| crystal | space group | case | method | remark | ¹⁴N A-tensor eigenvalue of smallest magnitude [MHz] | ¹⁴N HFC principal value A_ii (second largest in magnitude) [MHz] | principal ¹⁴N hyperfine coupling constant of largest magnitude [MHz] | core polarisation term of the ¹⁴N isotropic HFCC [MHz] |
|---|---|---|---|---|---|---|---|---|
| beta-Si3N4 | P63/m | C on N's site next to interstitial H, charge -1, spin 1/2, on the N site with 3 Si at a mean 1.74 Å, about Cs symmetry, nucleus: N with 3 Si at 1.71 to 1.74 Å, 1.74 Å from the atom with the most spin, mean of 2 alike, the higher in isotropic coupling's size of 2 such | HSE06 | this charge is never the stable one | 41.7 | 42.0 | 46.5 | -0.50 |
| wurtzite aluminium nitride | - | v_N, charge 0, spin 1/2, about Cs symmetry, nucleus: N with 4 Al at 1.88 to 1.90 Å, 3.59 Å from the atom with the most spin, mean of 2 alike | HSE06 | - | 8.05 | 8.07 | 11.3 | -0.82 |